Computed values

crystal; system; theory; scissile Mo–I bond distance [Å]; Mayer bond order of the reaction's scissile Mo–I bond; scissile Si–Cl bond distance [Å]; Mayer bond order of the reaction's scissile Si–Cl bond; r(Mo–Cl) for the bond made in the reaction [Å]; Mayer bond order (MBO) of the Mo–Cl bond created during the reaction
the reactant complex of the gas-phase ligand exchange MoI4 + SiCl4 → MoClI3 + SiCl3I; triplet; ωB97X-D3(BJ); 2.53; 1.26; 2.02; 1.22; 4.02; 0.02